DFT results

compound; symmetry; functional; remark; formation energy per atom [eV per atom]
Mo2NiW; #123; RPA@PBEsol; doubtful: it includes the strain energy of another functional's geometry; 0.18
AgAlAu; #38; DFT (r2SCAN); -; -0.20
IrMo4Ti5; #123; PET-OMAD-S (machine-learned potential); -; -0.26
Ag2S4SiZn; #7; N12; doubtful: it includes the strain energy of another functional's geometry; -0.46
Sb4Ta3; #139; PET-OMAD-S (machine-learned potential); -; -0.01
WCoCu4; F-43m; hybrid DFT (HSE06); -; 0.40
BeSe2Te4Zn5; #156; hybrid DFT (HSE06); -; -0.64
C4H3P3; Pc; r2SCAN+D3(BJ); -; 0.38
CuRuTi6; #139; DFT (LDA); doubtful: it includes the strain energy of another functional's geometry; -0.20
Ge4S2Se3Sn; #166; PET-OMat-S (machine-learned potential); -; -0.24
MoWAl6; C2/m; rev-vdW-DF2; doubtful: it includes the strain energy of another functional's geometry; -0.18
RhNi6Au; P4/mmm; DFT (LDA); doubtful: it includes the strain energy of another functional's geometry; 0.08
GaSe4V; #30; DFT-PBEsol; -; -0.42
ordered Ga2S0.5Te2.5; #12; BEEF-vdW; doubtful: it includes the strain energy of another functional's geometry; -0.13
Ge2SeSnTe2; #71; DFT (r2SCAN); -; -0.11
Sc3Ga3WO12; R3; LAK; doubtful: it includes the strain energy of another functional's geometry; -2.86
Pb5Se3Te3Zn; #156; hybrid DFT (HSE06); -; -0.49
CoCu6Ni; #65; DFT-PBEsol; -; 0.09
In2Ni3Sn3; #166; DFT-PBEsol; -; 0.20
CaHfN2O8; #147; hybrid DFT (HSE06); doubtful: it includes the strain energy of another functional's geometry; -1.32
ordered Mo0.75W0.25Se3; #8; rev-vdW-DF2; -; -0.07
CrNb2Si6; #21; MACE-MPA-0 (machine-learned potential); -; -0.45
MgOZr3; #63; DFT (r2SCAN); -; -1.14
BIn3N2P2; #156; vdW-DF2; -; 0.13